Calculated properties

| crystal | space group | case | functional | remark | result |
|---|---|---|---|---|---|
| Cu2NaFr2Cl6 | C2/m | - | HSE06 | - | theoretical least direct gap 0.42 eV |
| Ba2La2CoTe2O12 | R-3 | - | r2SCAN+U | - | electrons per atom (filled shells, O 2p) 5.0; band centre from the valence band top (filled shells, O 2p) -2.38 eV |
| Sn2Ru2BaB | P4/mmm | - | r²SCAN | - | mean interband ε2 from 800 to 2500 nm 18 |
| Na2RaP2 | I4/mmm | - | r2SCAN+rVV10 | - | energy above hull 18 meV/atom; cohesive energy 2.93 eV/atom; density 4.38 g/cm³; formation energy with spin-orbit coupling -0.728 eV/atom |
| C10H13Cl2NO4 | P-1 | - | r2SCAN+rVV10 shifted to the HSE06 gap | - | refractive index at 589 nm (at 36° from a) 1.63; refractive index at 589 nm (at 18° from c) 1.83; refractive index at 589 nm (at 25° from b) 2.24 |
| TbRu2Si2 | I4/mmm | - | r²SCAN | - | mean interband ε2 from 800 to 2500 nm 22 |
| Ba2Zn3Ge5 | Ibam | - | r²SCAN | - | interband ε2 (3 eV) 18; interband ε2 (5 eV) 6.9 |
| Cr5O8 | C2/m | - | r2SCAN+U | - | electrons per atom (filled shells, Cr 3d) 4.1; band centre from the Fermi level (filled shells, Cr 3d) -3.04 eV; electrons per atom (filled shells, O 2p) 5.0; band centre from the Fermi level (filled shells, O 2p) -4.21 eV |
| Sb3Br2F16 | C2/c | - | r2SCAN+rVV10 | - | sizes of spin moments (with spin-orbit coupling, Br) 0.25 μB; net spin moment (with spin-orbit coupling) 0.94 μB per formula unit |
| ReCs3H8 | I-42m | - | r²SCAN | - | mean Bader basin volume (Cs) 37.1 Å³; mean Bader basin volume (Re) 16.2 Å³; mean Bader basin volume (H) 9.6 Å³ |
| RbGeB3O7 | Pna2_1 | - | r²SCAN | - | hole mass (along a) 8.8 m_e; hole mass (along b) 11 m_e; hole mass (along c) 13 m_e |
| Al4Fe8U | I4/mmm | - | r²SCAN | metallic, and in good metals electrons carry most of the heat | bulk over shear modulus 1.95; longitudinal sound speed 5.34 km/s; transverse sound speed 2.95 km/s; mean sound speed 3.28 km/s; Debye temperature 407 K; minimum lattice thermal conductivity 1.1 W/(m K) |
| V6Mo5Sn | Immm | - | r²SCAN | - | width of hyperbolic range 0.00 eV; mean interband ε2 from 800 to 2500 nm 65 |
| NiTaHfP | P2_1/m | - | r²SCAN | - | mean Bader basin volume (Hf) 13.6 Å³; mean Bader basin volume (Ta) 15.1 Å³; mean Bader basin volume (Ni) 14.2 Å³; mean Bader basin volume (P) 17.5 Å³ |
| Ag5PTe6 | C2/m | - | r2SCAN+rVV10 | - | volume 24.1 Å³/atom |
| CaNiCrO9P2 | Pnma | - | r2SCAN+U | - | effective density of valence states at 300 K 1.6e+20 per cm³; distance to the next valence band of its spin 0.00 eV; distance to the valence top of the other spin 0.38 eV |
| Ni3Ti2 | Cmcm | - | r²SCAN | - | bulk modulus 181 GPa |
| MnCu3Li4O8 | R-3m | - | r2SCAN+U | - | nearest neighbours (Mn–O) 1.91 Å; nearest neighbours (Cu–O) 1.96 Å; nearest neighbours (Li–O) 2.07 Å |
| KBaPdF6 | Cm | - | HSE06 | - | theoretical least direct gap 2.90 eV |
| MoAg2RbBr8 | P-1 | - | HSE06 | - | theoretical band gap 0.00 eV |
| Ga3AuSr2 | P-6m2 | - | r²SCAN | - | mean Bader basin volume (Sr) 20.5 Å³; mean Bader basin volume (Au) 32.7 Å³; mean Bader basin volume (Ga) 27.1 Å³ |
| Zn3CuHf2 | Fmmm | - | r²SCAN | - | field gradient Vzz (Cu) 5.03 ×10²¹ V/m²; field gradient's asymmetry (Cu) 0.05; quadrupole coupling size (Cu) 26.8 MHz; highest NQR line (Cu) 13.4 MHz |
| EuCs2P4O12 | I-4 | - | r²SCAN | - | mean Bader basin volume (Cs) 32.9 Å³; mean Bader basin volume (Eu) 19.1 Å³; mean Bader basin volume (P) 3.0 Å³; mean Bader basin volume (O) 16.8 Å³ |
| C20H28CoNa2O26 | P-1 | - | r2SCAN+U+rVV10 | - | density 1.85 g/cm³ |
| In5Mg2 | P4/mbm | - | r²SCAN | - | absorption of a small sphere in water (400 to 700 nm) 7.0 μm²/μm³; absorption of a small sphere in water (700 to 1350 nm) 1.1 μm²/μm³ |
| Ir4Mg3Si | I4/mmm | 193Ir nuclear gamma resonance (NGR) spectrum | r²SCAN | - | isomer shift against Ir metal (Ir) -0.46 mm/s |
| LiAgI2Br6 | P-1 | - | r2SCAN+rVV10 | - | mean Bader charge (Li) 0.90 e; mean Bader charge (Ag) 0.67 e; mean Bader charge (I) 0.23 e; mean Bader charge (Br) -0.34 e |
| ZnAg2Ba | R3m | - | r²SCAN | - | colour CIELAB (L*) 84; colour CIELAB (a*) -1; colour CIELAB (b*) 6; colour CIELAB (C*) 6 |
| Sn3Ni4MgLa2 | P-4m2 | - | r²SCAN | - | colour CIELAB (L*) 73; colour CIELAB (a*) 3; colour CIELAB (b*) 4; colour CIELAB (C*) 5 |
| IrTiP | Pnma | - | r²SCAN | - | volume 13.8 Å³/atom |
| CrB-type CaSi | Cmcm | - | r²SCAN | - | interband ε2 (0.5 eV) 6.5; interband ε2 (0.75 eV) 7.6; interband ε2 (1 eV) 9.2; interband ε2 (1.25 eV) 8.3; interband ε2 (1.5 eV) 5.3; interband ε2 (2 eV) 7.1 |
| Tl2AgIrCl6 | Fm-3m | - | r2SCAN+rVV10 | - | distance to the next valence band 0.00 eV |